Computed values

Calculations on a (100)-oriented surface of orthorhombic LaScAl2O6 (lanthanum scandium aluminum oxide) (Imm2, orthorhombic) (10.6 Å slab) with DFT-LDA (remark: doubtful: the cells may differ in a second way, such as a distortion that only some of them made, so their differences needn't come from the stated change) yield an electron affinity χ of 2.5 eV. Calculations on a sheet of SbTeCl with DFT-LDA (remark: doubtful) yield an electron affinity χ of 4.3 eV. Calculations on the (100) surface of Ca2ZnO3 (Immm) (9.7 Å film) with vdW-DF3-opt2 yield an electron affinity χ of 2.7 eV. Calculations on a 2D form of monoclinic NiS6F2 (C2/m, monoclinic) (1L) with HSE (remark: not the ground state; doubtful: the k-points may have missed a band edge, or a crossing of bands) yield an electron affinity χ of 3.9 eV. Calculations on a (11-20)-oriented surface of rhombohedral BaVF6 (barium vanadium fluoride) (R-3, rhombohedral) (7.4 Å slab) with WC yield an electron affinity χ of 5.4 eV. Calculations on the (010) surface of CdHg2S3 (Cc) (12.4 Å film) with GGA-PBEsol yield an electron affinity χ of 4.9 eV. Calculations on the tetragonal AgBO2(110) surface (I-42d, tetragonal) (4.9 Å slab) with GGA-PBEsol yield an electron affinity χ of 4.0 eV. Calculations on the rhombohedral Al3B2As5(11-20) surface (R3m, rhombohedral) (5.6 Å slab) with GGA-PBEsol (remark: doubtful: the cell isn't fully relaxed) yield an electron affinity χ of 4.3 eV. Calculations on the trigonal SnGeSiO6(11-20) surface (P312, trigonal) (9.6 Å slab) with r2SCAN-L yield an electron affinity χ of 5.8 eV. Calculations on the orthorhombic ZnCd2S2Te(010) surface (Imm2, orthorhombic) (8.4 Å slab) with r²SCAN yield an electron affinity χ of 4.0 eV. Calculations on the (001) surface of Ca2NF (Fd-3m) (12.3 Å film) with r²SCAN yield an electron affinity χ of 1.3 eV. Calculations on the pyrite-type GeN2(001) surface (7.0 Å slab) with DFT-LDA yield an electron affinity χ of 4.2 eV.